Computed values

r²SCAN predicts that LaB4 (space group P4/mbm, tetragonal) has a lattice constant a of 7.322 Å and a lattice constant c of 4.189 Å. Experiment gives LaB4 (P4/mbm) a = 7.323, c = 4.181 Å (tetragonal).
RPBE predicts that AlAs has a shear modulus (isotropic average) of 39.7 GPa, a polycrystalline elastic modulus E of 98.5 GPa, an isotropic Poisson's ratio of 0.241, a stiffness matrix element C11 of 100 GPa, a stiffness matrix element C12 of 45.0 GPa and a stiffness matrix element C13 of 45.0 GPa. In experiments on it, the shear modulus is 42.4 GPa, the Young's modulus is 116 GPa, the Poisson's ratio is 0.3 (zincblende), the C11 is 119.9 GPa (zincblende) and the C12 is 57 GPa.
HSE06 with spin-orbit coupling predicts that Ba5Ta4O15 (space group P-3m1) (on the r2SCAN structure) has a computed band-gap energy of 4.5 eV. In experiments on it, the band gap is 3.9 eV (layered perovskite type, powder).
BEEF-vdW, with its ensemble's spread gives YSi2 (space group P6/mmm) a formation energy from the elements of -0.5 eV/atom.